compound	functional	closest C(ads)–Ni(surf) contact [Å]	closest N(ads)–Ni(surf) contact [Å]	adsorbate C–H bond length [Å]	d_C–C of the adsorbed species [Å]	longest C-N bond length in the adsorbate [Å]
CH3NHCH2CH on Ni(111)	rev-vdW-DF2	1.90	2.04	1.15	1.52	1.49